Calculated properties

ordered Sr0.5Ca1.5Ge (space group #26) by HSE06 + spin-orbit coupling -> undoped Seebeck coefficient at 600 K -249 μV K⁻¹, undoped Seebeck coefficient at 900 K -226 μV K⁻¹
calcium carbodiimide (space group #166), free carriers (electrons) by HSE06 + spin-orbit coupling -> S at carrier concentration 1e+18 cm⁻³ and T = 600 K -522 μV K⁻¹, S at carrier concentration 1e+19 cm⁻³ and T = 600 K -326 μV K⁻¹, S at carrier concentration 1e+20 cm⁻³ and T = 600 K -146 μV K⁻¹, S at carrier concentration 1e+21 cm⁻³ and T = 600 K -68 μV K⁻¹
B (space group Pnnm), holes by r2SCAN + spin-orbit coupling -> S at carrier concentration 1e+18 cm⁻³ and T = 600 K 665 μV K⁻¹, S at carrier concentration 1e+19 cm⁻³ and T = 600 K 468 μV K⁻¹, S at carrier concentration 1e+20 cm⁻³ and T = 600 K 275 μV K⁻¹, S at carrier concentration 1e+21 cm⁻³ and T = 600 K 123 μV K⁻¹
CrMoO6Si (space group #102), T = 600 K by r2SCAN+U -> 3rd-order/2nd-order force ratio in percent for thermal displacements with classical statistics 16, four-phonon percentage of the total scattering rate of heat-carrying phonons 4, percentage of lattice thermal conductivity from wave-like tunnelling 5
Na(N2H4)2(BH4) (space group Cc) by DFT (r2SCAN) -> frequency of the most intense IR-active phonon 2383 1/cm, IR intensity of the most intense mode 338 km/mol, total infrared absorption intensity 4057 km/mol, wavenumber of the highest-lying longitudinal polar phonon 3501 1/cm
Ag2CdGa2S8Zn3 (space group #1) by DFT (r2SCAN) -> hull distance 8 meV/atom, cohesive energy E_c 3.31 eV atom⁻¹, crystal density 4.50 g/cm3
Be2SnGeP4 (space group I-4) by DFT (r2SCAN) -> highest phonon frequency ω_max 609 1/cm, ω_LO,max at Γ 609 1/cm, arithmetic mean of the phonon frequencies 320 1/cm, Debye temperature from the first moment of the phonon density of states 614 K, widest gap in the phonon density of states 114 1/cm, ZPVE 59.5 meV/atom
MnAs2O6 (space group P-31m) by hybrid DFT (HSE06) -> high-frequency dielectric constant 3.63, index of refraction 1.90, birefringence δ 0.150, reflectance in the transparent region below the gap 0.097, electronic polarizability α_e 10.5 Å³ per formula unit